With PBE, we obtain for the (100) facet of Rh₄Ru₃ (space group C2/m, no. 12) (t_film = 4.5 Å) a mean nearest-neighbor separation of 2.535 Å, a film thickness (nucleus to nucleus) of 3.399 Å and a minimum interatomic distance of 2.509 Å.

Calculations on the (100) facet of cuprostibite (dicopper antimonide) (t_film = 9.9 Å) with PBEsol yield a work function φ of 4.6 eV.

Calculations on the (11-20) facet of CuSrBaO₂Br (space group R3m, no. 160) (t_film = 6.1 Å) with LDA yield a surface energy σ of 0.7 J/m^2.

With LDA, we obtain for Al2PAs (space group P-4m2) a volume of 21 Å³/atom.

With LDA, we obtain for a neutral tin-on-silicon antisite defect in SnSiO₄ (space group P-42₁m, no. 113) (pure-element reservoirs, 24-atom supercell) (remark: doubtful) a formation enthalpy of 3.9 eV.

With revTPSS, we obtain for the (100) facet of NiTiGe (space group Pnma, no. 62) (t_film = 12.2 Å) (remark: doubtful: it includes the strain energy of another functional's geometry) a surface energy σ of 2.8 J/m^2.

Calculations on a (11-20) film of GeTe (about 13 Å thick, with Pb for the outermost Ge) with SCAN yield a calculated E_gap of 0.5 eV.

Calculations on the (11-20) facet of CoRh (space group P-6m2, no. 187) (t_film = 9.3 Å) with PBE yield an electronic density of states near the Fermi level (within about 0.2 eV) of 1.275 states/eV per atom, a spin polarisation near the Fermi level of -41.69 % and a maximum spin magnetic moment on a single atom of 2.071 μ_B.

With PBE, we obtain for NbTaLi₂O₆ (space group R3, no. 146) an energy relative to the composition-weighted average of LiNbO₃ and LiTaO₃ in their R3c forms of 3.134 meV atom⁻¹.

Calculations on the (11-20) facet of SnGeSeTe (space group R3m, no. 160) (t_film = 8.4 Å) with WC yield an IP of 4.6 eV.

Calculations on Ag2ZnO4 (space group I41/amd) with HSE06 yield a calculated largest gap near EF of 1.872 eV and a calculated E_LUMO − E_HOMO of 1.872 eV.

With LDA, we obtain for the (110) facet of B2 MgAu (t_film = 4.6 Å) a calculated E_gap of 0.0 eV.